HSE06 ΔSCF on r2SCAN geometries gives Cl on O's site next to Y on Al's site in alpha-Al2O3 in R-3c (charge +1, atom: Al with 5 O at 1.78 to 2.01 Å and 1 Cl at 2.14 Å, 2.1 Å from the defect) (remark: such values missed their lab check, which had only other elements) an Al 2p core-level shift relative to the perfect crystal of 0.38 eV.

PBEsol ΔSCF on r2SCAN geometries predicts that a nearest-neighbor C(N)–C(N) pair in AlN (charge 0, atom: Al with 2 N at 1.85 Å and 2 C at 1.94 to 1.97 Å, 1.9 Å from the defect) (remark: such values missed their lab check, which had only other elements) has an Al 2p core-level shift relative to the perfect crystal of -0.55 eV.

PBEsol ΔSCF on HSE06 geometries gives an Al atom (bonded to 4 O at 1.78 to 1.91 Å and 1 Al at 2.75 Å; 1.8 Å from the defect's centre; 4.0 Å into the amorphous Al2O3 from the interface) at an O vacancy (charge 0; 2.6 Å into the amorphous Al2O3 from the interface) in a stack of amorphous Al2O3 on β-Ga2O3(-201) (remark: atoms' shifts narrowly missed their lab check; one small model of the interface; the glass has partly ordered; the frozen core made Al's shifts 12% off in test molecules) a ΔBE(Al 2p) vs. the interior mean of defect-free amorphous Al2O3 of -0.51 eV, an initial-state component of the Al 2p binding-energy shift, referenced to the average peak position inside the pristine a-Al2O3 of -0.02 eV and a core-hole relaxation contribution to the Al 2p chemical shift vs. the defect-free a-Al2O3 interior average of -0.49 eV.

PBEsol ΔSCF on HSE06 geometries gives an Al atom (bonded to 1 F at 1.73 Å and 3 O at 1.77 to 1.80 Å; bonded to the added F; 1.3 Å into the amorphous Al2O3 from the interface) at an O vacancy with added H and F (charge +2; 1.5 Å into the amorphous Al2O3 from the interface) in a stack of all-amorphous Al2O3-on-In3GaZn2O8 stack (remark: atoms' shifts narrowly missed their lab check; one small model of the interface; includes a wider rearrangement of the stack; the frozen core made Al's shifts 12% off in test molecules) a ΔBE(Al 2p) vs. the interior mean of defect-free amorphous Al2O3 of 1.10 eV, an initial-state component of the Al 2p binding-energy shift, referenced to the average peak position inside the pristine a-Al2O3 of 1.02 eV and a core-hole relaxation contribution to the Al 2p chemical shift vs. the defect-free a-Al2O3 interior average of 0.08 eV.

PBEsol ΔSCF on HSE06 geometries gives an Al atom (bonded to 4 O at 1.71 to 1.81 Å; 1.9 Å from the defect's centre; 1.9 Å into the amorphous Al2O3 from the interface) at an O vacancy (charge +2; at the interface) in a stack of Al2O3 on In0.5Ga0.5As(001) (cation-term.) (remark: atoms' shifts narrowly missed their lab check; one small model of the interface; the alloy is an ordered stand-in; the frozen core made Al's shifts 12% off in test molecules) a ΔBE(Al 2p) vs. the interior mean of defect-free amorphous Al2O3 of 0.24 eV, an initial-state component of the Al 2p binding-energy shift, referenced to the average peak position inside the pristine a-Al2O3 of 0.42 eV and a core-hole relaxation contribution to the Al 2p chemical shift vs. the defect-free a-Al2O3 interior average of -0.18 eV.

PBEsol ΔSCF on HSE06 geometries gives an Al atom (bonded to 3 N at 1.90 to 1.99 Å and 1 Ga at 2.72 Å; 1.8 Å from the defect's centre; 3.7 Å into the Al0.25Ga0.75N from the interface at the Ga face (0001) of Al0.25Ga0.75N) at an N vacancy (charge -1; 4.0 Å into the Al0.25Ga0.75N from the interface at the Ga face (0001) of Al0.25Ga0.75N) in a stack of Al0.25Ga0.75N(0001) with an overlayer of Al2O3 (remark: atoms' shifts narrowly missed their lab check; one small model of the interface; the glass has partly ordered; the frozen core made Al's shifts 12% off in test molecules) a ΔE_B(Al 2p) relative to the same atom in the defect-free system of -0.49 eV, an initial-state component of the Al 2p CLS vs. the same atom in the defect-free cell of 0.07 eV and a final-state component of the Al 2p CLS vs. the same atom in the defect-free cell of -0.56 eV.